Calculated properties

Compound	Space group	Method	Result
MAX-phase Ti₂AlN	-	DFT (PBEsol)	PBEsol temperature derivative of pressure at constant volume and 300 K 3.55 MPa/K
fluorite-type NbH₂	-	DFT (PBEsol)	PBEsol temperature derivative of pressure at constant volume and 300 K 2.60 MPa/K; PBEsol magnitude of the mean linear thermal expansivity at T = 300 K 4.9 10⁻⁶/K
Hf₆Zr₂N	P-3m1	DFT (PBEsol)	PBEsol temperature derivative of pressure at constant volume and 300 K 2.32 MPa/K; magnitude of the PBEsol isochoric thermal pressure coefficient γ_V at 300 K 2.32 MPa/K
PrOs₂B₂	Fddd	DFT (PBEsol)	PBEsol temperature derivative of pressure at constant volume and 300 K 2.66 MPa/K; PBEsol magnitude of the mean linear thermal expansivity at T = 300 K 4.4 10⁻⁶/K
CaPtAs	I41md	DFT (PBEsol)	PBEsol temperature derivative of pressure at constant volume and 300 K 3.02 MPa/K
LaAlSi	I4₁md	DFT (PBEsol)	PBEsol temperature derivative of pressure at constant volume and 300 K 2.46 MPa/K
ZnZrN₂	P6₃/mmc	DFT (PBEsol)	PBEsol temperature derivative of pressure at constant volume and 300 K 1.94 MPa/K; PBEsol magnitude of the mean linear thermal expansivity at T = 300 K 4.0 10⁻⁶/K
β-ZrSi	Cmcm	DFT (PBEsol)	PBEsol temperature derivative of pressure at constant volume and 300 K 3.25 MPa/K
CaTl₃	Pm-3m	DFT (PBEsol)	PBEsol temperature derivative of pressure at constant volume and 300 K 3.35 MPa/K; adiabatic temperature rise per unit pressure at 300 K (PBEsol) 16.8 K/GPa
SrAg₂Si₂	I4/mmm	DFT (PBEsol)	PBEsol temperature derivative of pressure at constant volume and 300 K 3.74 MPa/K
BeAlB	F-43m	DFT (PBEsol)	PBEsol temperature derivative of pressure at constant volume and 300 K 3.68 MPa/K; PBEsol magnitude of the mean linear thermal expansivity at T = 300 K 8.9 10⁻⁶/K
Zr₃O	P6₃22	DFT (PBEsol)	PBEsol temperature derivative of pressure at constant volume and 300 K 3.04 MPa/K; PBEsol magnitude of the mean linear thermal expansivity at T = 300 K 7.2 10⁻⁶/K